First-principles data

orthorhombic dirubidium sulfide (space group No. 62), (010)-oriented surface, d_slab = 7.6 Å by PBE0@PBE => ionisation energy 3.92 eV
1T-stannic selenide, atomically thin sheet, 2 ML by HSE06@PBE => ionisation energy 6.36 eV
orthorhombic GaSc₂N₃ (space group No. 71), (010)-oriented surface, d_slab = 4.5 Å by r2SCAN => ionisation energy 4.06 eV
InGaAsSb (space group P3m1), (11-20) surface, 4.3 Å film by PBEsol => ionisation energy 5.22 eV